{"compound": "La5Ga4Al", "space_group": "P4/mmm", "system": "(110) surface, 10.5 Å film", "method": "HISS", "E_vac − EF [eV]": 2.78}
{"compound": "AlPtTa", "space_group": "F-43m", "method": "PBEsol", "incompressibility [GPa]": 189}